First-principles data

r2SCAN+D3(BJ) gives GeNH6F (space group #160) a volume of 10.0 Å3/atom.

r2SCAN meta-GGA gives BaSr2S3 (space group C2/c) a volume of 29.5 Å3/atom.

DFT (PBEsol) predicts that AlGa2B2As5 (space group #8) (Cm chemical order, 50% hetero-pairs) has a volume of 18.8 Å3/atom.

r2SCAN meta-GGA gives ZnCu2MgO4 (space group #25) (Pmm2 chemical order, 67% hetero-pairs) a volume of 10.8 Å3/atom.

SevenNet-l3i5 (machine-learned potential) predicts that PtNi4In (space group P-6m2) has a volume of 13.2 Å3/atom.

HSE12s+SOC predicts that PdLa (space group #194) has a volume of 27.2 Å3/atom.

r2SCAN meta-GGA predicts that MoNbN2 (space group #187) has a volume of 10.5 Å3/atom.

r2SCAN meta-GGA gives CdGePAs (space group #5) a volume of 23.8 Å3/atom.

PET-MAD-S 1.6 (machine-learned potential) gives W4TiTa (space group #12) (-1.6% [010] uniaxial strain) a volume of 16.2 Å3/atom.

PET-OMat-S (machine-learned potential) gives Fe3V (space group #223) a volume of 11.9 Å3/atom.

r2SCAN meta-GGA predicts that In2MgSe2Te2 (space group #5) (-1.2% biaxial strain parallel to (001)) has a volume of 32.1 Å3/atom.

PET-OMat-S (machine-learned potential) predicts that Lu3TlC (space group Pm-3m) has a volume of 21.8 Å3/atom.